At the DFT-r2SCAN level, NbV4Sn (F-43m) shows a DOS at E_F with SOC of 1.43 per eV per atom.

According to r2SCAN+rVV10, Ba6RhI3Br2 (C2/m) has a DOS at E_F with SOC of 0.25 per eV per atom.